C12H12N2O4 in Cc, no. 9 by r²SCAN+rVV10 => effective hole mass along a direction tilted 2° from the normal to the b–c plane 6.6 m₀, hole effective mass at 2 degrees from the crystallographic c direction 26 m₀
SrCoZn in Imma, no. 74 by r2SCAN => Drude plasma frequency 3.65 eV, rms Fermi velocity ⟨v_F²⟩^(1/2) 5.22 ×10⁵ m/s, electrical resistivity times electron MFP 20.7 ×10⁻¹⁶ Ω m², lowest free-carrier plasma energy 2.89 eV, ωp,max 4.14 eV, ρ × λ (best axis) 16.7 ×10⁻¹⁶ Ω m²